Task: estimate the HSE06 (relaxed in HSE06) result for interstitial H in amorphous In-Ga oxide (In:Ga = 3:1) (180-atom sample no. 4, Fermi level at the conduction band minimum, against ½H2) (remark: a learned potential made the glass; the activation energy is too high, to judge by measurements).
Answer: E_f + E_m (lowest formation energy, long-range migration barrier), q = +1 0.02 eV

Q: What does BEEF-vdW on rescaled rev-vdW-DF2 geometries give for the Si-terminated CoSi2(111) slab with Sc substituted at one Si site 1.5 Å below the surface (remark: the same calculation in rev-vdW-DF2 missed its lab check on pure metals; the thin clean slab is slightly more stable with its upper planes slid)?
A: The energy to replace one silicon atom with scandium using the elemental solids as reservoirs is 0.30 eV and the solute segregation energy (zero at the corresponding site 6.1 Å deep, negative where this site is more stable) is -0.05 eV.

Q: What does ωB97M-V//ωB97X-D3(BJ) give for the gas-phase dissociative ionization e⁻ + GeF4(NCMe) → GeF4 + MeCN⁺ + 2 e⁻ (NCMe: acetonitrile) (remark: not checked against measurements)?
A: The E_th (thermochemical, 0 K) is 12.19 eV.

Q: What does hybrid DFT (HSE06) give for an N vacancy near the interface of Si4O5N2 on Si(001) (4.1 Å into the amorphous Si4O5N2 from interface 1, at a site bonded to 3 Si) (remark: one site in one model)?
A: The total spin magnetic moment (q = 0) is 1 μB, the d_min(Si–Si) across the vacancy, q = 0 is 2.54 Å and the Hirshfeld spin population of the most spin-polarized atom, Si, charge state 0 is 0.66 μB.